Simulation summary

HfZrO$_4$ [No. 7], vacancy–vacancy complex (Vac$_{\mathrm{O}}$–Vac$_{\mathrm{O}}$), two O sites: 2 Hf + 2 Zr at d̄ = 2.19 Å, and 2 Hf + 2 Zr at d̄ = 2.19 Å, M = 1 μB (q = -1), 0 μB (q = -2), metastable at q = -2 | HSE06 + one-dimensional multiphonon theory (remark: one charge is never the lowest (negative U); such values missed their lab check badly, and real capture can be far faster) | direct multiphonon electron capture cross-section at 300 K, charge state -1 5.3e-17 cm² | direct multiphonon electron capture cross-section at 150 K, charge state -1 1.8e-17 cm² | direct multiphonon electron capture cross-section at 450 K, charge state -1 8.2e-17 cm² | electron capture coefficient C$_n$ at 300 K by direct multiphonon capture, initial charge state -1 4.6e-10 cm³/s | local Arrhenius activation energy of the electron-capture cross-section σ$_n$ at about 300 K, trap charge -1 before capture 0.03 eV
rutile TiO$_2$ [No. 136], Cr-on-Ti substitution (Cr$_{\mathrm{Ti}}$), overall spin moment 0 μB when the defect charge is +2, 1 μB when it is +1 | DD-r2SCAN + one-dimensional multiphonon theory with HSE06 coupling (remark: a lower electronic state was found; depends on the cell's size; the host also self-traps holes; other routes probably dominate; such values missed their lab check badly, and real capture can be far faster) | direct non-radiative multiphonon capture cross-section for holes at 300 K, defect initially in charge state +1 6.7e-19 cm²